Computed values

When Rb3Ce2PuSe6 [C2/m] is calculated with r2SCAN+rVV10, the magnetization M is 0.58 μ_B/atom.